Computed values

calcium titanium palladium antimonide Ca2TiPd3Sb4 (C222) by AM05 -> DOS within ~0.4 eV of EF 0.491 states/eV per atom, spin polarization near the Fermi level 4.67 %, largest atomic spin magnetic moment 0.150 μB
Gd2AgZn intermetallic (P4/mmm), (1 1 0) facet, 7.6 Å thin film by HSE -> E_vac − EF 3.4 eV
Mg2CuAs2O8 (P-1) by r²SCAN -> theoretical band gap Eg 1.8 eV
SrMgPd2Ga intermetallic (I-4m2), Zn_{Ga} center, site fraction 1/5 by r²SCAN+SOC -> ΔE_sub 0.4 eV